{"formula": "am-InGaZnO4", "case": "O atom (bonded to 4 Zn; 3.00 Å from the defect) at an O vacancy (charge 0; the missing O was bonded to 2 In, 1 Ga and 1 Zn; nearest metals In at 1.9 Å, Zn at 2.0 Å, Ga at 2.0 Å, In at 2.1 Å and Zn at 3.3 Å)", "xc": "HSE06 on r2SCAN geometries", "remark": "such values missed their lab check; a learned potential made the glass", "quadrupole coupling C_Q of ¹⁷O [MHz]": 2.54}